Calculated properties

According to r2SCAN+rVV10, polar orthorhombic (Pca21) Hf0.5Zr0.5O2 with Al on 3.12% of the cation sites, Gd on 3.12% of the cation sites and compensating vacancies on 1.56% of the O sites (stress-free, one quasi-random Hf15Zr15AlGdO63 cell) has a density of 8.054 g/cm^3 and an effective polar-mode frequency of 301 1/cm.
According to G0W0@ωB97X-D3(BJ)//ωB97X-D3(BJ), gaseous SiCl(NH2) (name: amidochlorosilicon) has a binding energy of occupied level 1 counted down from the HOMO, degenerate levels counted once of 9.6 eV, a binding energy of occupied level 2 counted down from the HOMO, degenerate levels counted once of 11.0 eV, a binding energy of occupied level 3 counted down from the HOMO, degenerate levels counted once of 11.9 eV, a binding energy of occupied level 4 counted down from the HOMO, degenerate levels counted once of 12.3 eV, a binding energy of occupied level 5 counted down from the HOMO, degenerate levels counted once of 14.0 eV and a binding energy of occupied level 6 counted down from the HOMO, degenerate levels counted once of 17.6 eV.
According to binary-encounter-Bethe (BEB) theory on G0W0 levels//ωB97X-D3(BJ), gaseous TeCl(OEt) (name: chloro(ethoxo)tellurium) (remark: this method missed its lab check) has a maximum total EI cross section of 16.1 Å².
According to transition-state theory on RPBE//r2SCAN+rVV10, the reaction Ge-H* + InMe3 → Ge-InMe2* + CH4 (ligand exchange on a hydrogen-ended surface) on H-ended Ge(111), one H bonded to each top-layer Ge atom (1.25 nm² cell) (remark: not checked against measurements) has a log10 of the number of barrier crossings per second per free site from the gas at 1 Torr, 100 °C of -17.8, a log10 of the number of barrier crossings per second per free site from the gas at 1 Torr, 200 °C of -14.0, a log10 of the number of barrier crossings per second per free site from the gas at 1 Torr, 300 °C of -11.5 and a log10 of the number of barrier crossings per second per free site from the gas at 1 Torr, 400 °C of -9.8.
At the DFT-PBEsol level, a 3-atom Ru cluster on monolayer MoTe2 (lowest form found, unreacted with the surface) (remark: the same calculation in r2SCAN+rVV10 missed its lab check; rests on an intact structure that is metastable against reacting with the surface) shows an energy per atom above the bulk-metal reference of 3.37 eV and a binding energy per atom relative to free atoms (positive = bound) of 4.39 eV.
According to r2SCAN on r2SCAN+rVV10 geometries, a Si atom (bonded to 2 H and 2 I, and to Al of the surface) of intact adsorbed SiH2I2 on bare Al(111) surface (coverage 0.91 per nm²) has a Si Bader charge (ground state) of 1.14 e, a net Bader charge of the core-ionized silicon atom, core-hole charge included of 0.55 e and a Bader electrons gained by the adsorbate upon core-hole creation (overestimates the charge transfer) of 0.65.
At the DD-PBE0 on HSE06 geometries level, the C-Mg pair (C_Si–Mg_Si) in 4H-SiC (P6₃mc, no. 186) (4H polytype, charge -1, spin 1/2, on the quasi-cubic site of Si and the quasi-cubic site of Si, about C1 symmetry, nucleus: Si with 4 C at 1.86 to 1.93 Å, 1.93 Å from the atom with the most spin, mean of 2 alike) (remark: the isotropic part lacks core polarization) shows an isotropic ²⁹Si hyperfine parameter A_iso of 25.3 MHz and an A_dip(²⁹Si) (A∥ = A_iso + 2A_dip) of 0.56 MHz.
According to DFT-r2SCAN, an O atom (bonded to 3 In and 1 Ga; 3.14 Å from the defect) at interstitial H (charge +1; as a hydroxyl; nearest metals In at 2.4 Å, In at 2.4 Å, In at 2.7 Å, Ga at 2.7 Å and Ga at 2.9 Å) in a-In-Ga-O (cation ratio In:Ga = 2:1) (remark: such values missed their lab check; a learned potential made the glass) has a ¹⁷O QCC (C_Q) of -1.98 MHz and a η_Q of 0.72.
At the r2SCAN+rVV10 level, the etch step (*Si)2(*SiH)CH + H(g) → (*Si)(*SiH)CH2 + *Si• (H• breaking the C-Si back bond, from the C side; C in place of the reacting Si atom) on silicon (100) surface in the 2×1 reconstruction with one hydrogen atom at each end of every dimer (1.18 nm² cell) shows a dipole moment change Δμ_z per cell (z pointing out of the surface, after minus before the step, any volatile product removed) of 0.01 e Å.
At the ωB97M-V/C-PCM//B3LYP-D4 level, the aqueous cleavage of the Si-O bond of Si(NH2)(OH)2-OSiH3 (a cluster model of silicon oxynitride) by HF2⁻ with NH4⁺ (3 further explicit waters, etchant at 1 mol/L, its parts already together, associative path) (remark: this method missed its lab check) shows a ΔG of the reactant complex vs. separated reactants (25 °C) of 9.7 kJ/mol, a Gibbs energy of activation Δ‡G for TS1 measured from the isolated reactants (formation of the Si-F bond, 25 °C) of 28.5 kJ/mol, a G(first intermediate, adduct) − G(separated reactants) at 25 °C of -26.8 kJ/mol, a G_rel(TS2) at 25 °C (Si–F bond making, isolated reactants = 0) of 19.2 kJ/mol, a Gibbs free energy change from the separated reactants to the second intermediate, an adduct, at 25 °C of -23.9 kJ/mol and a Gibbs free energy of TS3 (Si-O bond cleavage) relative to the separated reactants at 25 °C of 34.5 kJ/mol.
According to LAK on r2SCAN geometries, an O atom (bonded to 2 In and 2 Zn; 3.04 Å from the defect) at an O vacancy (charge 0; the missing O was bonded to 4 Zn; nearest metals Zn at 1.6 Å, Zn at 1.7 Å, Zn at 1.8 Å, Zn at 2.0 Å and Zn at 3.4 Å) in amorphous In-Zn oxide (In:Zn = 1:5) (remark: such values missed their lab check; a learned potential made the glass) has a ¹⁷O QCC (C_Q) of 2.42 MHz.
At the RPBE level, AlP (F4̄3m, no. 216) (in tension along [110], other stresses relaxed) shows a true stress σ at a tensile strain of 15% of 13.3 GPa, a true stress σ at a tensile strain of 17.5% of 14.5 GPa, a true stress σ at a tensile strain of 20% of 15.5 GPa, a true stress σ at a tensile strain of 22.5% of 16.2 GPa, a true stress σ at a tensile strain of 25% of 16.5 GPa and a true stress σ at a tensile strain of 27.5% of 16.5 GPa.
At the r2SCAN molecular dynamics level, one impact of a neutral 50 eV Ar atom on pristine Cu(111) (incident along the normal, on a line that passes 0.71 Å from Cu at the top and 1.90 Å from Cu at the top, slab at 0 K, depths below the host's highest atom, negative above it) (remark: one trajectory, not a mean) shows a change in potential energy ΔU at t = 495.5 fs of 10.86 eV.
According to r2SCAN on HSE06 geometries, Ca on Hf's site next to N on O's site in monoclinic HfO2 (P21/c) (charge +1, spin 1, on the O site with 3 Hf at a mean 2.08 Å, about C1 symmetry, nucleus: O with 3 Hf at 2.07 to 2.12 Å, 2.55 Å from the atom with the most spin) has an electric quadrupole interaction constant eQV_zz/h of O-17 of -0.89 MHz and an atomic spin population (Voronoi partitioning) of 0.068 electrons.
According to PBE0-D3(BJ)//ωB97X-D3(BJ), the gas-phase ion-pair formation e⁻ + ZnMe(NMe2) → ZnMe⁻ + NMe2⁺ (rearranged) + e⁻ (remark: not checked against measurements) has a thermodynamic threshold energy at 0 K of 7.94 eV.
At the DFT-r2SCAN level, an O atom (bonded to 1 In and 2 Ga; 3.73 Å from the defect) at an O vacancy holding one H (charge -1; as H on metal; the missing O was bonded to 1 In, 1 Ga and 1 Zn; nearest metals In at 1.9 Å, Ga at 2.0 Å, Zn at 2.4 Å, In at 2.5 Å and Ga at 3.0 Å) in amorphous In-Ga-Zn-O (In:Ga:Zn = 3:2:1) (remark: not checked against measurements; a learned potential made the glass; it may ionize in a larger cell; metals trap two of the electrons, and in HSE06 such forms are almost never as stable as charge +1; includes a lasting rearrangement of the glass; without the cell's charged background, about 0.2 eV higher per unit of positive charge; with the core hole its sign may differ) shows an initial-state contribution to the O 1s binding energy shift from the average over O atoms in the defect-free film of -0.04 eV and a defect-induced initial-state shift in the O 1s binding energy of the same atom of 0.14 eV.
At the r2SCAN on HSE06 geometries level, the C-C pair (C_O–C_O) in monoclinic ZrO₂ (charge +1, spin 1/2, on the O site with 3 Zr at a mean 2.09 Å and the O site with 3 Zr at a mean 2.09 Å, about C1 symmetry, nucleus: O with 4 Zr at 2.12 to 2.31 Å, 3.69 Å from the atom with the most spin) (remark: in a test radical the isotropic part was over 25% off the all-electron value) shows a ¹⁷O Fermi contact term of -7.34 MHz and a ¹⁷O dipolar hyperfine coupling T (A∥ = a_iso + 2T) of -2.07 MHz.
At the DFT-r2SCAN level, NbAl3 (I4/mmm) (D022 structure, under a constant hydrostatic pressure of 4 GPa, in tension along [001], other stresses relaxed, stress and strain counted from the hydrostatic state) shows a lateral strain normal to both the tensile axis and [100] at 15% elongation of -1.3 %.
At the DFT-r2SCAN level, hydrogen interstitial (H_i) in a-In-Al-Zn-O with In:Al:Zn = 3:1:2 (154-atom sample no. 4) (remark: a learned potential made the glass; not checked against measurements; the RPA puts such levels lower in energy) shows a (+1/-1) transition level below the conduction band minimum (most stable site for each charge state, hydride only for charge -1) of -1.12 eV and a trap depth below E_C of the (+1/-1) level, with the energetically preferred site taken for each charge of -0.84 eV.
According to HISS, the Sc-F pair (Sc_Ga–Fᵢ) in wurtzite GaN (net spin 0 μB at charge +1 and 1 μB at charge 0) (remark: the same atoms are lower as another defect; a lower electronic state was found; one charge is never the lowest (negative U); one vibration describes it poorly; from an extrapolated curve; such values missed their lab check) has a mean number of phonons emitted (Huang–Rhys factor) on relaxing in charge state 0 from the charge +1 geometry of 120.
At the DFT-HSE06 level, a Si atom (bonded to 1 H at 1.60 Å and 3 Si at 2.33 to 2.35 Å; bonded to the added H; 7.0 Å into the Si from the Si/SiO2 interface at the channel's lower face) at interstitial H (charge +1; 7.8 Å into the Si from the Si/SiO2 interface at the channel's lower face) in a stack of Hf₀.₅Zr₀.₅O₂-on-SiO₂ dielectric stack on the (001) surface of silicon (remark: one small model of the interface) shows a ground-state Si partial charge from intrinsic atomic orbitals of 0.22 e.
At the HSE06 on r2SCAN geometries level, an O atom (bonded to 4 Zn; 3.49 Å from the defect) at an O vacancy holding one H (charge -1; as H on metal; the missing O was bonded to 1 In and 2 Zn; nearest metals Zn at 1.6 Å, Zn at 1.8 Å, In at 1.8 Å, Zn at 2.8 Å and In at 2.9 Å) in amorphous In-Ga-Zn oxide (In:Ga:Zn = 1:1:4) (remark: such values missed their lab check; a learned potential made the glass; metals trap two of the electrons, and in HSE06 such forms are almost never as stable as charge +1) shows a ¹⁷O QCC (C_Q) of 0.91 MHz.
At the HSE06 on r2SCAN geometries level, an In atom (bonded to 6 O; to 7 O without the defect; 2.74 Å from the defect) at an O vacancy holding one H (charge +1; as H on metal; the missing O was bonded to 4 In; nearest metals In at 2.2 Å, In at 2.4 Å, In at 2.6 Å, In at 2.7 Å and Ga at 2.9 Å) in a-In-Ga-O (cation ratio In:Ga = 3:1) (remark: such values missed their lab check, which had only other elements; a learned potential made the glass) shows a ¹¹⁵In quadrupole coupling C_Q (eQV_zz/h) of 174 MHz.
At the DFT-r2SCAN level, the Li-Si pair (Li_Al–Si_Al) in wurtzite AlN (charge -1, C1 symmetry, atom: the defect's Si, with 4 N as neighbours) shows an on-site IFC along the stiffest principal axis (rest of the lattice fixed) of 38.5 eV/Å², a second-largest eigenvalue of the single-atom Hessian (all other atoms frozen) of 29.0 eV/Å² and a self-force constant along the softest principal axis with the rest of the lattice frozen of 27.7 eV/Å².
At the PBEsol ΔSCF on HSE06 geometries level, an O atom (bonded to 3 Zr at 2.00 to 2.21 Å; 4.8 Å from the defect's centre; 2.4 Å into the amorphous ZrO2 from the interface) at interstitial H (charge -1; 4.0 Å into the amorphous ZrO2 from the interface) in a stack of amorphous Al₂O₃ with an amorphous ZrO₂ overlayer (remark: atoms' shifts narrowly missed their lab check; one small model of the interface; includes a wider rearrangement of the stack) shows an O 1s BE shift (reference: mean peak position inside the amorphous ZrO₂, defect absent) of 0.07 eV, an O 1s core-level shift in the initial-state approximation, relative to the average for atoms inside the amorphous ZrO₂ in the absence of the defect of -0.03 eV and a final-state shift ΔE_FS(O 1s) vs. the mean line inside a-ZrO₂ without the defect of 0.10 eV.
According to ωB97M-V//ωB97X-D3(BJ), the homogeneous gas-phase protolytic reaction between HfF₄ and HBr producing HfBrF₃ and HF (remark: this method missed its lab check on activation energies; the saddle lies below the separated products) has an enthalpic barrier at 298 K from infinitely separated reactants along the singlet reaction path of 13.0 kJ/mol.
At the rev-vdW-DF2 level, the reaction TaCp(CO)4* → Ta(cyclo[CCHCHCHCH])(CO)4* + H* on N-terminated ε-TaN(10-11) (remark: a lower path, on which other bonds change too, may exist) shows a C-H bond length in the transition state (breaking bond) of 1.40 Å, a magnitude of the imaginary frequency at the transition state in the rigid-slab approximation of 1082 1/cm, a net adsorbate charge at the transition state from Bader analysis of -1.75 e and a zero-point vibrational energy correction to the forward reaction barrier of -0.11 eV.
At the ωB97M-V/SMD//B3LYP-D4 level, the second intermediate in the aqueous cleavage of the Ge-Ge bond of Ge(GeH3)(OH)2-GeH3 (a cluster model of germanium) by F⁻ (4 further explicit waters, etchant at 1 mol/L, associative path; at this point: with the bond broken and a new group on the center) shows an IAO charge on the central Ge atom of 1.38 e, a leaving Ge atom charge (IAO) of -0.38 e and a Ge–F Wiberg index for the newly created bond of 0.60.
According to DFT-r2SCAN, an O atom (bonded to 1 In and 2 Ga; 3.81 Å from the defect) at an O vacancy (charge +2; the missing O was bonded to 3 In and 1 Ga; nearest metals In at 2.0 Å, In at 2.1 Å, Ga at 2.3 Å, In at 2.5 Å and Ga at 3.3 Å) in a-In-Ga-O (cation ratio In:Ga = 1:1) (remark: such values missed their lab check; a learned potential made the glass) has a ¹⁷O QCC (C_Q) of 4.60 MHz and a η_Q of 0.39.
At the B2GP-PLYP-D3(BJ)//ωB97X-D3(BJ) level, gaseous NbO (name: niobium monoxide) (remark: this method's mean absolute error is over its lab check's limit; spin-contaminated) shows an EA_adiab of 1.02 eV.
At the r2SCAN ΔSCF on r2SCAN+rVV10 geometries level, a surface O atom (bonded to Mo of the adsorbate; 0.6 Å above the adsorbate-free surface's top heavy atom) beside intact adsorbed MoF6 on hydroxylated wurtzite ZnO(0001), with 5.6 bridging OH per nm² (coverage 0.92 per nm²) (remark: its lab check passed, but had no case like this; the slab has an unscreened polarization field; partly dissociated, with a bond stretched by over 18%; a bond of the surface opens; less sure, as electrons probably drifted into a level that the hole pulls down) shows a screening component of the substrate-referenced oxygen 1s binding-energy shift of 0.09 eV.
At the DFT-HSE06 level, a Si atom (bonded to 3 N at 1.76 to 1.86 Å and 1 Si at 2.48 Å; 1.8 Å from the defect's centre; 4.7 Å into the amorphous Si3N4 from the interface at the metal face (0001) of Al0.25Ga0.75N) at an N vacancy (charge -1; 5.3 Å into the amorphous Si3N4 from the interface at the N face (000-1) of Al0.25Ga0.75N) in a stack of Si₃N₄ on polar Al₀.₂₅Ga₀.₇₅N surfaces (remark: one small model of the interface) shows a ground-state Si partial charge from intrinsic atomic orbitals of 0.86 e.